At the RPBE//r2SCAN+rVV10 level, the etch step O2(g) → O (on 1 Mo and 1 S) + O (on 3 Mo) (O2 breaking its O-O bond) on monolayer MoS2, with one top S in 16 missing (1.40 nm² cell) (remark: not checked against measurements) shows a reactant adsorption energy (negative if bound) of -1.10 eV and a ΔE (separated reactants → product) of -2.74 eV.
According to ωB97M-V/C-PCM//B3LYP-D4, the aqueous cleavage of the Sn-O bond of Sn(OH)3-OIn(OH)2(H2O) (a cluster model of an oxide of In, Ga, Zn or Sn, such as IGZO or ITO) by HF with H3O⁺ (explicit solvation by 3 further H2O, 1 mol/L etchant with its constituents already together, a pathway other than the lowest identified, initiated by coordination of the new group to the metal) (remark: this method missed its lab check; the metal has fewer neighbors than in many solids, so may react far more easily than its film; the metal may hold too few waters; ωB97M-V's barriers on metals are below measured ones; forms with a further bridge, which can be much lower, were left out) has a ΔG‡(25 °C, largest rise from reactants or any earlier minimum) of 47.0 kJ/mol.
At the r2SCAN+rVV10 level, a Si dangling bond (backed by three N) near the interface of Si3N4 on the polar faces of Al0.25Ga0.75N (1.0 Å into the amorphous Si3N4 from interface 2, the N face, (000-1), of Al0.25Ga0.75N against Si3N4, total charge 0, reaction: Si-H + NH3 → Si-NH2 + H2) (remark: one path at one site in one model; not checked against measurements) shows an E_TS − E_IS of 1.97 eV, a reverse energy barrier of 1.21 eV and a reaction energy (negative = exothermic) of 0.76 eV.
At the r2SCAN level, the complex formed by a P atom occupying a Si lattice site and a vanadium atom occupying a Si lattice site in 4H-SiC (P63mc) (minimum-energy configuration at every charge state) (remark: not checked against measurements) shows a ΔV_rel (q = +1, E_F = E_V) of 1.3 Å3, a V_rel (q = +1, E_F = CBM) of 1.6 Å3, a ∂E^f/∂ε_biax, (001) plane, tensile ε > 0, q = +1, E_F = VBM of -101 meV/%, a strain derivative of the defect formation energy for uniaxial stress along [100] (tensile strain positive), charge state +1, E_F at the VBM, minimum over defect orientations of -63 meV/% and a strain coefficient of the formation energy (tension positive) for uniaxial loading along [100] with free lateral relaxation, most positive over orientations, charge +1, Fermi level at E_V of -26 meV/%.
According to rev-vdW-DF2, SiI3OCH3 adsorbed on Si-terminated HfSi(210) (axes b < c < a) (remark: this method missed its lab check; an adsorbate has partly split; some starts fell apart, so it may be short-lived) has an E_ads (negative if bound) of -2.67 eV and a ΔE_form against gas-phase CH4, H2O, SiH4, HI and H2 of -4.44 eV.
At the r2SCAN+rVV10 level, a bilayer of SnSSe (Se-Sn-S from the bottom) on PtSe2 in AbC CaB stacking (sites labeled bottom to top, uppercase for anions and lowercase for cations, strained to the same lattice parameter) (remark: not checked against measurements) shows an E − E(AbC AbC) of 82.80 meV per unit cell, an interlayer distance between facing atomic planes of 3.822 Å and a Δφ (electrostatic potential in vacuum, above minus below) of -243.7 mV.
At the HSE06 level, W on In's site next to a vacancy of Zn in InGaZnO4 (P2/m) (Ga and Zn ordered in rows, charge 0, spin 1/2, on the In site with 6 O at a mean 2.19 Å, about C1 symmetry, nucleus: W with 7 O at 1.87 to 2.60 Å, part of the defect and with the most spin) (remark: transition-metal guests' couplings missed their lab check; sensitive to the k-mesh; much of the isotropic part may be the PAW potential's error; the PAW potential made test molecules' isotropic parts too large; the orbital term is left out, and may be large; the isotropic part lacks core polarization; in a test radical the isotropic part was over 25% off the all-electron value) shows an A_iso(¹⁸³W) of -163 MHz.
According to harmonic transition-state theory on rev-vdW-DF2, the reaction Si2Cl6* → 2 SiCl3* on Si-terminated IrSi(011) (axes b < a < c) precovered with 7.6 Cl per nm² (1.57 nm² surface supercell) (remark: this method missed its lab check on clean surfaces' barriers; the layer rearranges into a higher form than its reference, and a lower one may exist; only an estimate, as no saddle converged; may be too fast, as any rise to the separated fragments isn't counted) has a log10 of the forward rate coefficient in s⁻¹ at 200 °C of -23.7, a log10 of the forward rate coefficient in s⁻¹ at 300 °C of -17.6, a log10 of the forward rate coefficient in s⁻¹ at 400 °C of -13.3 and a log10(reaction probability per collision from the gas) at 300 °C, site blocking by the layer ignored of -31.1.